Calculated properties

Crystal & Space group & Case & Functional & Remark & Surface energy [J/m2] & expt. \\
\hline
(010)-oriented AuCu$_{3}$Sn$_{4}$ surface & C2/m, no. 12 & 10.7 Å thin film & r²SCAN & - & 0.83 & - \\
(010)-oriented LiN$_{3}$Na$_{2}$O$_{6}$ surface & Imm2, no. 44 & 5.1 Å thin film & r²SCAN+rVV10 & doubtful: it includes the strain energy of another functional's geometry & 0.36 & - \\
(110)-oriented rutile titanium(IV) oxide surface & - & 13.0 Å thin film & GGA-PBEsol & - & 0.53 & TiO2 (rutile, P42/mnm): mean surface energy = 2.2 J/m² (anhydrous surface) \\
(110)-oriented ordered Hf$_{0.5}$Ti$_{0.5}$N surface & P4/mmm, no. 123 & 8.8 Å thin film & LDA & doubtful: it includes the strain energy of another functional's geometry & 1.79 & - \\
(110)-oriented zinc-blende ZnO surface & - & 8.1 Å thin film & MACE-MPA-0+D3(BJ) (machine-learned potential) & - & 1.27 & - \\
(11$\bar{2}$0)-oriented AlGaO$_{3}$ surface & R$\bar{3}$, no. 148 & 7.4 Å thin film & MACE-MPA-0 (machine-learned potential) & - & 1.52 & - \\
(100)-oriented GeZn$_{3}$ surface & I4/mmm, no. 139 & 6.0 Å thin film & r²SCAN & doubtful: it includes the strain energy of another functional's geometry & 0.81 & - \\
(100)-oriented Ge$_{2}$NiPt surface & Pmn2$_{1}$, no. 31 & 7.2 Å thin film & r²SCAN & - & 1.39 & - \\
(11$\bar{2}$0)-oriented N$_{3}$Nb$_{2}$Ta surface & P$\bar{6}$m2, no. 187 & 5.9 Å thin film & GGA-PBEsol & - & 3.24 & - \\
(010)-oriented C$_{3}$Mo$_{2}$W surface & Cm, no. 8 & 5.8 Å thin film & PET-OMat-S (machine-learned potential) & - & 3.46 & - \\
(101)-oriented bct elemental tin surface & I4/mmm, no. 139 & 11.0 Å thin film & PBE+SOC & doubtful: it includes the strain energy of another functional's geometry & 0.34 & Sn (I41/amd): mean surface energy = 0.685 J/m² (in Sn vapour, wire stretching) \\
(0001)-oriented α-quartz silicon(IV) oxide surface & - & 7.3 Å thin film & MACE-MPA-0 (machine-learned potential) & - & 2.20 & SiO2 (quartz, P3121): mean surface energy = 0.78 J/m² (powder) \\
(010)-oriented Mo$_{3}$NbTaTi surface & Cmm2, no. 35 & 4.5 Å thin film & r²SCAN+rVV10 & doubtful: it includes the strain energy of another functional's geometry & 2.82 & - \\
(11$\bar{2}$0)-oriented ordered Mg$_{0.5}$Zn$_{0.5}$Te surface & P3m1, no. 156 & 4.5 Å thin film & r²SCAN+rVV10 & doubtful: it includes the strain energy of another functional's geometry & 0.35 & - \\
(010)-oriented ordered Sn$_{0.5}$Ge$_{0.5}$Te surface & Cm, no. 8 & 6.4 Å thin film & r²SCAN & - & 0.34 & - \\
(010)-oriented CNTi$_{3}$W surface & Imm2, no. 44 & 4.3 Å thin film & PET-OMat-S (machine-learned potential) & - & 1.81 & - \\
(001)-oriented CHfN$_{2}$Zr$_{2}$ surface & Immm, no. 71 & 9.8 Å thin film & GGA-PBE & - & 2.28 & - \\
(100)-oriented Al$_{4}$Cu$_{3}$ surface & C2/m, no. 12 & 17.4 Å thin film & EAM (force field) & - & 1.21 & - \\
(001)-oriented Ruddlesden-Popper barium orthoplumbate surface & - & 20.1 Å thin film & SevenNet-l3i5+D3(BJ) (machine-learned potential) & - & 0.71 & - \\
(100)-oriented Cu$_{5}$Pd surface & C2/m, no. 12 & 6.3 Å thin film & PET-MAD-S 1.6 (machine-learned potential) & - & 1.67 & - \\
(100)-oriented ordered Hf$_{0.5}$Zr$_{0.5}$N surface & Pmmn, no. 59 & 7.9 Å thin film & r²SCAN & doubtful: it includes the strain energy of another functional's geometry & 2.68 & - \\
(11$\bar{2}$0)-oriented ordered AlAs$_{0.5}$Sb$_{0.5}$ surface & R3m, no. 160 & 10.6 Å thin film & GGA-PBEsol & doubtful: it includes the strain energy of another functional's geometry & 0.64 & - \\
IrPtAu2 & P-6m2 & (11-20) surface, 4.1 Å film & SevenNet-0 (machine-learned potential) & - & 1.55 & - \\
(100)-oriented Al$_{4}$CuRu surface & I422, no. 97 & 11.9 Å thin film & GGA-PBEsol & - & 1.85 & - \\
(111)-oriented L12 Au$_{3}$Ni surface & Pm$\bar{3}$m, no. 221 & 9.2 Å thin film & EAM (force field) & - & 1.04 & - \\
(111)-oriented antifluorite dimagnesium stannide surface & - & 3.9 Å thin film & SevenNet-l3i5 (machine-learned potential) & - & 0.43 & - \\
In2Ga2P3Bi & Cm & (010) surface, 6.1 Å film & MACE-MPA-0 (machine-learned potential) & - & 0.43 & - \\
(010)-oriented HfO$_{4}$W surface & Cmmm, no. 65 & 13.9 Å thin film & LDA & doubtful: it includes the strain energy of another functional's geometry & 1.21 & - \\
GaSnTe2 & P4/mmm & (110) surface, 15.2 Å film & PET-MAD-S 1.6 (machine-learned potential) & - & 0.23 & - \\
L10 AuAg & P4/mmm & (110) surface, 6.2 Å film & EAM (force field) & - & 1.03 & - \\
TiNiSi & P4/nmm & (100) surface, 3.6 Å film & LDA & doubtful: it includes the strain energy of another functional's geometry & 2.83 & - \\
(11$\bar{2}$0)-oriented ordered MgS$_{0.5}$Se$_{0.5}$ surface & R3m, no. 160 & 4.1 Å thin film & MACE-MPA-0 (machine-learned potential) & - & 0.40 & - \\